In2Al2AsPSb2 [Pmm2], tin replacing aluminum (SnAl) (next to 2 P and 2 Sb), Sn doping level: 25% by LAK (remark: doubtful: the moment doesn't fit the electron count, so bands are partly filled on this k-mesh) → net spin moment of the cell 0.502 μB, largest spin moment on one atom 0.119 μB
Hf2V2TiN5 [Immm] by LAK → density of states within about 0.4 eV of the Fermi level 0.575 states/eV per atom
LiH2N [C2], Zn substituting for Li (4-fold site), 1 in 8 by GGA-PBEsol → computed widest gap near the Fermi level 2.648 eV, computed gap between filled and empty levels 0.000 eV
Bi2Sb2SeTe5, nanosheet by PBE0@PBE (remark: doubtful) → electron affinity 4.1 eV
HfTa2Si6 [C222], neutral silicon vacancy (VSi) (10-fold site), periodic cell with 36 atoms by SCAN → density of states within about 0.4 eV of the Fermi level 0.298 states/eV per atom
Pt3Cd [Pm-3m], (111) surface, 4.6 Å film by r²SCAN → work function 5.0 eV
NaAgCl2 [P2/m], neutral chlorine vacancy (VCl) (site 3 of 4), 24-atom supercell, referenced to the pure elements by GGA-PBE → formation energy 2.6 eV
PbSiC2 [P3m1] by PBE+D3(BJ) → computed smallest direct gap 0.756 eV